Computed values

RPBE on r2SCAN geometries run on TaC (space group Fm-3m, #225), solute Ag atoms, rich limits set by the pure elements or spontaneous vacancies, ignoring other compounds (remark: the same calculation in r2SCAN missed its lab check) finished: equilibrium activation energy Q for diffusion via Ta vacancies in the Ta-rich limit, measured from its lowest-energy site = 6.89 eV, equilibrium activation energy Q for diffusion via C vacancies in the Ta-rich limit, measured from its lowest-energy site = 3.78 eV, equilibrium activation energy Q for diffusion via Ta vacancies in the C-rich limit, measured from its lowest-energy site = 6.47 eV, equilibrium activation energy Q for diffusion via C vacancies in the C-rich limit, measured from its lowest-energy site = 5.03 eV
RPBE on r2SCAN geometries run on Ta₂N (space group P-31m, #162), solute Co atoms, rich limits set by the pure elements or spontaneous vacancies, ignoring other compounds (remark: the same calculation in r2SCAN missed its lab check; this route is in doubt) finished: equilibrium activation energy Q for diffusion via Ta vacancies in the Ta-rich limit, measured from its lowest-energy site = 4.85 eV, equilibrium activation energy Q for diffusion via Ta vacancies in the N-rich limit, measured from its lowest-energy site = 3.68 eV
optB86b-vdW on r2SCAN geometries run on Ta₂C (space group P-3m1, #164), solute Mo atoms, rich limits set by the pure elements or spontaneous vacancies, ignoring other compounds (remark: the same calculation in r2SCAN missed its lab check) finished: equilibrium activation energy Q for diffusion via Ta vacancies in the Ta-rich limit, measured from its lowest-energy site = 8.53 eV, equilibrium activation energy Q for diffusion via Ta vacancies in the C-rich limit, measured from its lowest-energy site = 7.54 eV